First-principles data

Task: estimate the r2SCAN+rVV10 result for the reaction O-H* + Si3H8 → O-SiH2(SiH3)* + SiH4 (first ligand exchange) on α-cristobalite SiO2(101) with 4.9 single silanols per nm² (1.63 nm² cell) (remark: not checked against measurements).
Answer: adsorption energy E_ads of the reactant (negative = exothermic) -0.49 eV, E(separated products) − E(separated reactants) -0.94 eV, overall reaction energy at the most favourable site found (isolated reactants → isolated products) -1.01 eV, energy change on going from infinitely separated reactants to surface-bound products, before any desorb -1.17 eV and E_des of the gas-phase product 0.23 eV